Calculated properties

According to DFT-r2SCAN, the (10-12) surface of Lu2ReRu3 [P63/mmc] has a work function of 3.60 eV. According to DFT-r2SCAN, the (10-11) surface plane of La3Si2 [R-3] has a work function of 3.21 eV. At the DFT-r2SCAN level, the (110) surface plane of IrGe2 [P2/m] shows a work function of 4.71 eV. According to DFT-r2SCAN, the (111) surface plane of Pt2CoAl [P4/mmm] has a work function of 4.95 eV. At the DFT-r2SCAN level, the (110) surface plane of UNiSi2 [Cmcm] shows a work function of 3.03 eV. At the DFT-r2SCAN level, the (001) surface of Mn4ScN5 [I4/m] shows a work function of 3.57 eV. According to DFT-r2SCAN, the (10-10) surface of Sc2AsP [P63/mmc] has a work function of 4.67 eV. At the DFT-r2SCAN level, the (010) surface plane of TaNi2Pt [Pmn21] (spin-restricted) shows a work function of 4.99 eV. At the DFT-r2SCAN level, the (10-10) surface plane of ZrSn2 [P6222] shows a work function of 3.86 eV. At the DFT-r2SCAN level, the (21-30) surface plane of Cu6As [P63/m] shows a work function of 4.46 eV. According to DFT-r2SCAN, the (113) surface plane of W3NiB3 [Cmcm] (spin-restricted) has a work function of 4.95 eV. According to r2SCAN+D4, the (20-1) surface plane of Nb2PtTe6 [C2/m] has a work function of 4.74 eV. At the r2SCAN+rVV10 level, the (103) surface plane of SrIr2As2 [I4/mmm] shows a work function of 3.97 eV. At the DFT-r2SCAN level, the (130) surface plane of Ti3SnO [Cmcm] shows a work function of 3.93 eV. At the DFT-r2SCAN level, the (10-10) surface plane of HfV2 [P63/mmc] shows a work function of 3.81 eV. According to DFT-r2SCAN, the (010) surface plane of Hf7Pd35Te12 [C2/m] has a work function of 4.61 eV. According to DFT-r2SCAN, the (210) surface of BaTaO3 [Pm-3m] has a work function of 2.13 eV. At the DFT-r2SCAN level, the (103) surface of Sc2ZrGe3 [Cmcm] shows a work function of 4.11 eV. At the DFT-r2SCAN level, the (113) surface plane of HfTa3Si2 [Cmmm] shows a work function of 4.26 eV. At the DFT-r2SCAN level, the (101) surface of HfVP [Pnma] shows a work function of 3.66 eV. According to DFT-PBEsol, the (001) surface of MgB2C2 [P2221] has a work function of 3.33 eV. At the DFT-r2SCAN level, the (331) surface plane of LiNiAl2 [Fm-3m] (spin-restricted) shows a work function of 3.62 eV. At the DFT-r2SCAN level, the (0001) surface plane of Hf2Zr5B4N4 [P63/mmc] shows a work function of 4.62 eV. At the DFT-r2SCAN level, the (001) surface plane of Pd2AuAl [P4/mmm] (another cut of the same face) shows a work function of 4.87 eV.